Computed values

monoclinic HfO2 [P21/c, monoclinic], F(i)–Ca(Hf), net spin 0 μB at charge -1 and 1 μB at charge -2 | r2SCAN (remark: the same atoms are lower as another defect; a lower electronic state was found; it has rearranged away from the named sites; one charge is never the lowest (negative U); from an extrapolated curve; such values missed their lab check) | Franck–Condon shift dFC in charge state -2, from the geometry of charge state -1: 3.85 eV | S (q = -2, from the q = -1 geometry): 110
3C-SiC, Fe(Si) defect, net spin 4 μB at charge 0 and 5 μB at charge -1 | HSE06 (remark: such values missed their lab check) | Franck–Condon shift dFC in charge state 0, from the geometry of charge state -1: 0.27 eV | S (q = 0, from the q = -1 geometry): 3.7 | ħω_eff, charge state q = 0, along the 0/-1 configuration coordinate: 64 meV | Franck–Condon shift dFC in charge state -1, from the geometry of charge state 0: 0.29 eV | S (q = -1, from the q = 0 geometry): 3.8 | ħω_eff, charge state q = -1, along the 0/-1 configuration coordinate: 69 meV